First-principles data

Ca<sub>3</sub>Ga<sub>9</sub>Pt<sub>2</sub> (#12), Mg-for-Ca substitution (16-fold site), 1/6 substitution / HSE06 / near-Fermi-level density of states (DOS, window half-width ≈ 0.4 eV): 0.252 states/eV per atom
GeHf (#225), As-for-Ge substitution, 1/16 substitution / r2SCAN / near-Fermi-level density of states (DOS, window half-width ≈ 0.4 eV): 0.235 states/eV per atom
AsLaNiRhSn (#129), neutral B in an interstitial position, 30-site supercell / PBEsol / near-Fermi-level density of states (DOS, window half-width ≈ 0.4 eV): 0.586 states/eV per atom
infinite-layer SrCuO2 (P4/mmm), Sb substituting for Cu, 25% Sb / r2SCAN (remark: doubtful: the average over energy may be far from the value at the Fermi level itself, and can even change the other way) / near-Fermi-level density of states (DOS, window half-width ≈ 0.4 eV): 0.162 states/eV per atom
Ga<sub>8</sub>PtY<sub>2</sub> (#123), neutral C in an interstitial position, 44-site supercell / HSE06 / near-Fermi-level density of states (DOS, window half-width ≈ 0.4 eV): 0.270 states/eV per atom
HfTa2V3C6 (P4mm) / r²SCAN+SOC / near-Fermi-level density of states (DOS, window half-width ≈ 0.4 eV): 0.476 states/eV per atom
CNi<sub>3</sub> (#182), Pd-for-Ni substitution, 1/18 substitution / r2SCAN / near-Fermi-level density of states (DOS, window half-width ≈ 0.4 eV): 0.631 states/eV per atom
ZrTa3C4 (Pmmm), Hf substituting for Zr, 1 in 4 / WC / near-Fermi-level density of states (DOS, window half-width ≈ 0.4 eV): 0.313 states/eV per atom
Nb4O5 (P42/nmc), Zr substituting for Nb, 1 in 16 / r2SCAN / near-Fermi-level density of states (DOS, window half-width ≈ 0.4 eV): 0.290 states/eV per atom
Hf4PtPd (P4/mmm), Ti substituting for Hf (next to 9 Hf, 1 Pd and 4 Pt), 2.78% Ti / PBEsol / near-Fermi-level density of states (DOS, window half-width ≈ 0.4 eV): 0.601 states/eV per atom
Heusler CuRh<sub>2</sub>Sn, Pt-for-Rh substitution, 1/16 substitution / SG4 / near-Fermi-level density of states (DOS, window half-width ≈ 0.4 eV): 0.425 states/eV per atom
Hf3S2Se3Te (Cm), neutral Te interstitial, 27-atom cell / rVV10 / near-Fermi-level density of states (DOS, window half-width ≈ 0.4 eV): 0.106 states/eV per atom
CGeV<sub>2</sub> (#160), neutral vanadium vacancy (site 1 of 2), 28-site supercell / PBEsol / near-Fermi-level density of states (DOS, window half-width ≈ 0.4 eV): 0.576 states/eV per atom
AgMgPd<sub>2</sub> (#123), neutral Ag vacancy, 32-site supercell / TASK / near-Fermi-level density of states (DOS, window half-width ≈ 0.4 eV): 0.276 states/eV per atom
CaMgPd2Si2 (P-3m1) / HSE06 / near-Fermi-level density of states (DOS, window half-width ≈ 0.4 eV): 0.337 states/eV per atom
CuRu<sub>4</sub>Ta<sub>3</sub> (#47) / PBEsol / near-Fermi-level density of states (DOS, window half-width ≈ 0.4 eV): 0.454 states/eV per atom
Cu<sub>10</sub>Ge<sub>9</sub>Li<sub>2</sub>Sn<sub>3</sub>Y<sub>6</sub> (#1), dopants close together / r²SCAN+D3(BJ)-ATM / near-Fermi-level density of states (DOS, window half-width ≈ 0.4 eV): 0.303 states/eV per atom / pair binding energy (negative = bound): -0.077 eV
Ta2Nb3Ru5 (P2/m) / PBEsol / near-Fermi-level density of states (DOS, window half-width ≈ 0.4 eV): 0.611 states/eV per atom
Cu<sub>3</sub>MoSe<sub>4</sub> (#215), Cl-for-Se substitution, 1/16 substitution / HSEsol / near-Fermi-level density of states (DOS, window half-width ≈ 0.4 eV): 0.537 states/eV per atom
AuCu6Ga (Amm2) / PBEsol / near-Fermi-level density of states (DOS, window half-width ≈ 0.4 eV): 0.286 states/eV per atom
MgNiP (#194), S-for-P substitution, 1/8 substitution / PBEsol / near-Fermi-level density of states (DOS, window half-width ≈ 0.4 eV): 0.442 states/eV per atom
Ba<sub>2</sub>Pd<sub>4</sub>Sb<sub>3</sub>Sn (#21), Ni-for-Pd substitution (site 2 of 3), 1/12 substitution / r²SCAN+rVV10 / near-Fermi-level density of states (DOS, window half-width ≈ 0.4 eV): 0.502 states/eV per atom
A15 Cr<sub>3</sub>Rh, Au-for-Rh substitution, 1/8 substitution / r2SCAN / near-Fermi-level density of states (DOS, window half-width ≈ 0.4 eV): 1.322 states/eV per atom
CrFe<sub>3</sub>Nb<sub>2</sub> (#194), Sc-for-Nb substitution, 1/12 substitution / r2SCAN (remark: doubtful) / near-Fermi-level density of states (DOS, window half-width ≈ 0.4 eV): 0.951 states/eV per atom / spin polarization near the Fermi level: 0.00 % / net spin magnetic moment per cell: 32.34 Bohr magnetons / maximum local spin moment: 2.499 Bohr magnetons